In experiments on MgGeO3 (phase not stated), the formation enthalpy is -1208.3 kJ/mol (298 K). SevenNet-0 (machine-learned potential) gives MgGeO3 (Cm) a formation enthalpy of -1.97 eV/atom.
PET-OMat-S+D3(BJ) (machine-learned potential) gives a two-dimensional (2D) nanosheet of rhombohedral BiSbSTe2 (#160) (2 layers) an energy of cleavage of 0.36 J/m^2.
PBE+D3(BJ) predicts that a two-dimensional (2D) nanosheet of monoclinic NbS2Cl2 (#12) (1 layer) has a formation enthalpy of -1.12 eV/atom.
r2SCAN+D3(BJ)-ATM predicts that a neutral O vacancy (site 4 of 4) in Ge3SiO8 (P2/m) (48-atom cell, from the pure elements) (remark: doubtful: it includes the strain energy of another functional's geometry) has an energy of formation of 5.04 eV.
MACE-MPA-0 (machine-learned potential) gives monoclinic Zr2HfN3 (010) (#12) (4.8 Å film) an E_surf of 2.64 J/m^2.
r²SCAN predicts that the neutral Va(Ti) defect (site 1 of 2) in monoclinic Ti2WNbO8 (#6) (24-atom cell, from the pure elements) has an energy of formation of 5.22 eV.
r²SCAN predicts that hexagonal TiWC2 (#187) has a mean atomic volume of 12.0 Å3/atom.
rev-vdW-DF2 gives monoclinic NbTaPdS6 (#8) a DOS near E_F (about ±0.2 eV) of 0.157 states/eV per atom.
When Nb (Im-3m) is measured, the mean surface energy is 2.21 J/m² (at melting point, in vacuum, zero creep). PET-MAD-S 1.6 (machine-learned potential) predicts that Nb (111) (5.7 Å film) has an E_surf of 2.66 J/m^2.
GGA-PBEsol predicts that orthorhombic Co2MoTa3 (110) (#42) (8.5 Å film) has an E_surf of 3.14 J/m^2.
GGA-PBEsol gives the Sb(Si) defect (next to 5 Pd and 4 Pt) in orthorhombic Pd4Pt2Si3 (#38) (16.7% Sb) a DOS near E_F (about ±0.4 eV) of 0.187 states/eV per atom.
PBE0@PBE gives rhombohedral ordered Ga0.5Al0.5N (#166) a theoretical VBM–CBM gap of 4.10 eV.
PBE+D3(BJ) gives a sheet of ZnWO4 (C2/c) (1 layer) an electron affinity χ of 4.08 eV.
r²SCAN gives orthorhombic NbWO4 (010) (#65) (3.5 Å film) a DOS near E_F (about ±0.2 eV) of 0.462 states/eV per atom.
r²SCAN gives the B(C) defect in trigonal NbTiCN (#156) (11.1% B) a DOS near E_F (about ±0.4 eV) of 0.600 states/eV per atom.
GGA-PBE gives rhombohedral AlInO3 (#155) a C44 of 75.57 GPa, a VRH Poisson's ratio of 0.304, an aggregate compressional wave velocity V_P of 7.200 km s⁻¹, a speed of sound (shear waves, polycrystal) of 3.822 km s⁻¹ and a Θ_D (elastic) of 573.4 K.